Calculations on YSc2ZrN4 [P2/m] with r2SCAN yield a mean Bader basin volume V_Bader of Y of 12.0 Å3, a mean Bader basin volume V_Bader of Sc of 9.1 Å3, a mean Bader basin volume V_Bader of Zr of 11.4 Å3 and a mean Bader basin volume V_Bader of N of 14.2 Å3.
With r2SCAN, we obtain for M'-fergusonite erbium tantalate a mean Bader basin volume V_Bader of Er of 12.1 Å3, a mean Bader basin volume V_Bader of Ta of 9.3 Å3 and a mean Bader basin volume V_Bader of O of 12.6 Å3.
With r²SCAN+U+rVV10, we obtain for TlNiAsBr6 [P312, trigonal] a mean Bader basin volume V_Bader of Tl of 32.7 Å3, a mean Bader basin volume V_Bader of Ni of 11.2 Å3, a mean Bader basin volume V_Bader of As of 15.9 Å3 and a mean Bader basin volume V_Bader of Br of 35.7 Å3.
Calculations on Ti2FeRh5 [Pbam, orthorhombic] with r2SCAN yield a mean Bader basin volume V_Bader of Ti of 8.9 Å3, a mean Bader basin volume V_Bader of Fe of 10.6 Å3 and a mean Bader basin volume V_Bader of Rh of 16.6 Å3.
Calculations on Ba2ScGeO6 [Fm-3m, cubic] with r2SCAN yield a mean Bader basin volume V_Bader of Ba of 20.8 Å3, a mean Bader basin volume V_Bader of Sc of 8.3 Å3, a mean Bader basin volume V_Bader of Ge of 6.2 Å3 and a mean Bader basin volume V_Bader of O of 12.6 Å3.
Calculations on Ba6Sn2P [P21/c] with r2SCAN yield a mean Bader basin volume V_Bader of Ba of 37.9 Å3, a mean Bader basin volume V_Bader of Sn of 73.1 Å3 and a mean Bader basin volume V_Bader of P of 40.0 Å3.
With r2SCAN, we obtain for Sr2TlSi2 [Cmmm, orthorhombic] a mean Bader basin volume V_Bader of Sr of 20.7 Å3, a mean Bader basin volume V_Bader of Tl of 42.7 Å3 and a mean Bader basin volume V_Bader of Si of 28.0 Å3.
With r²SCAN+rVV10, we obtain for LaSb3S6 [P21/m] a mean Bader basin volume V_Bader of La of 20.0 Å3, a mean Bader basin volume V_Bader of Sb of 23.4 Å3 and a mean Bader basin volume V_Bader of S of 27.4 Å3.